Calculated properties

LiHg2AsI2 (I-42d, no. 122) was studied in r²SCAN+rVV10, where its ρ equals 6.34 g/cm^3, its ΔE vs. competing phases equals 9 meV/atom and its energy of cohesion equals 2.07 eV atom⁻¹.

Cs2KScI6 (Fm-3m, no. 225) was studied in r²SCAN+rVV10, where its ρ equals 4.01 g/cm^3, its ΔE vs. competing phases equals 40 meV/atom and its energy of cohesion equals 3.17 eV atom⁻¹.

Li4SrSb2 (P63/mmc, no. 194) was studied in r²SCAN, where its ρ equals 3.64 g/cm^3, its ΔE vs. competing phases equals 28 meV/atom and its energy of cohesion equals 2.77 eV atom⁻¹.

Within r²SCAN+rVV10, In3TaSe2 (P-6m2, no. 187) is found to have a ρ of 7.86 g/cm^3, a ΔE vs. competing phases of 20 meV/atom, an energy of cohesion of 4.09 eV atom⁻¹ and a Fermi-level density of states of 0.28 per eV per atom.

Within r²SCAN+D4, LuSeBr (Pmmn, no. 59) is found to have a ρ of 6.24 g/cm^3 and a ΔE vs. competing phases of -2 meV/atom.

Within r²SCAN, Pt3Be (P4/mmm) is found to have a ρ of 18.50 g/cm^3, a ΔE vs. competing phases of 7 meV/atom, an energy of cohesion of 5.64 eV atom⁻¹ and a Fermi-level density of states of 0.58 per eV per atom.

AcNi (P63/mmc, no. 194) was studied in PBEsol, where its ρ equals 8.67 g/cm^3 and its Fermi-level density of states equals 1.08 per eV per atom.

RaSr (Pm-3m, no. 221) was studied in r²SCAN, where its ρ equals 4.03 g/cm^3, its ΔE vs. competing phases equals 45 meV/atom, its energy of cohesion equals 1.58 eV atom⁻¹ and its Fermi-level density of states equals 1.31 per eV per atom.

NiBi2Se (R-3m, no. 166) was studied in PBEsol, where its ρ equals 9.76 g/cm^3 and its Fermi-level density of states equals 0.39 per eV per atom.

Within r²SCAN+rVV10, LaNiC2 (Amm2, no. 38) is found to have a ρ of 6.68 g/cm^3, a ΔE vs. competing phases of -42 meV/atom, an energy of cohesion of 6.50 eV atom⁻¹ and a Fermi-level density of states of 0.51 per eV per atom.

Within r²SCAN+rVV10, CuCd2I5 (Cmcm, no. 63) is found to have a ρ of 5.51 g/cm^3, a ΔE vs. competing phases of 38 meV/atom and an energy of cohesion of 2.30 eV atom⁻¹.

Within PBEsol, Sc5Tl3 (P63/mcm, no. 193) is found to have a ρ of 7.48 g/cm^3 and a Fermi-level density of states of 1.24 per eV per atom.